crystal & symmetry & functional & remark & formation energy [eV/atom] \\
\hline
Ag$_2$Cu$_5$ & R-3m & AM05 & doubtful: it includes the strain energy of another functional's geometry & 0.09 \\
Ba$_2$CoZnN$_2$ & Pmmm & r2SCAN meta-GGA & doubtful: it includes the strain energy of another functional's geometry & -0.41 \\